| Formula | Space group | Functional | Calculated density [g/cm³] | Cohesion energy [eV atom⁻¹] | D(EF) [per eV per atom] |
|---|---|---|---|---|---|
| ThMnB4 | Pbam | DFT-r2SCAN | 8.44 | 6.19 | 0.315 |